Calculated properties

| formula | symmetry | system | method | remark | result |
|---|---|---|---|---|---|
| silicon carbodiimide nitride (Si2CN4) | Aea2 | point defect Y_Si | r2SCAN with HSE06 band edges + a polaron self-interaction correction | this method missed its lab check on levels | E_ZPL (electron capture, initial charge 0) 4.34 eV; relaxation energy for electron capture in charge state 0 0.66 eV; average phonon energy ⟨ħω⟩ for electron trapping at a defect of charge 0 83 meV; lower bound on the Huang–Rhys factor S for electron capture in charge state 0 8.0; classical barrier height Eb for radiationless electron capture at defect charge 0 5.11 eV; emission FWHM at room temperature for electron capture in charge state 0 0.57 eV |
| ordered Hf0.5Zr0.5O2 | Cmmm | point defect Ce_Zr | HSE06 hybrid DFT | not checked against measurements | E_ZPL (hole capture, initial charge -1) 3.40 eV; Franck–Condon shift for hole capture at charge -1 1.11 eV; average phonon energy for hole capture in charge state -1 78 meV; Huang–Rhys factor S (lower bound, hole capture, q = -1) 14.2; classical barrier for nonradiative hole capture in charge state -1 1.18 eV; peak emission energy Eem for hole capture at charge -1 (if radiative) 2.29 eV |